4H-SiC with aluminum doping of 10^19.35 cm⁻³ for a growth temperature of 1250 °C and an anion share of 1 / HSE06 defect energies in mass action (remark: in holes, at the solubility limit) / doping limit in cm⁻³ (log10) 17.56